DFT results

MgGa$_2$O$_4$ (space group Cmcm, orthorhombic) | DFT (LDA) (remark: doubtful: it includes the strain energy of another functional's geometry) | formation energy: -2.55 eV per atom
VPtGa (space group P-62m, hexagonal) | DFT-PBEsol | mean density of states in a window of roughly ±0.2 eV centred on E$_F$: 0.977 states/eV per atom | spin polarization near the Fermi level: 19.34 % | modulus of rigidity (Hill average): 68.78 GPa | modulus of elasticity (Hill average): 185.3 GPa | elastic stiffness coefficient c$_{11}$: 312.6 GPa | elastic stiffness coefficient c$_{12}$: 200.4 GPa
BaMn$_2$P$_2$ (space group P-3m1, trigonal) | PBEsol+U+SOC | magnetic moment per atom: 0.71 μB per atom
KMgTlF$_4$ (space group I4mm, tetragonal) | DFT-r2SCAN | a-axis length: 3.995 Å | unit-cell edge length c: 13.62 Å | mass per unit volume: 5.250 g/cc | mean nearest-neighbor separation: 2.217 Å
LaLuCu$_2$O$_2$Te$_2$ (space group P4mm, tetragonal) | DFT-HSE06 | formation energy: -1.99 eV per atom
Cu$_3$AsTe$_4$ (space group I-42m, tetragonal) | PET-OMat-S (machine-learned potential) | atomic volume: 27.2 A^3/atom
Na$_2$AsPS$_4$ (space group P1, triclinic) | DFT-PBEsol | calculated band gap: 1.41 eV
Cu$_2$TeF$_6$ (space group R-3, rhombohedral) | r2SCAN+D3(BJ) | calculated minimum direct band gap: 0.621 eV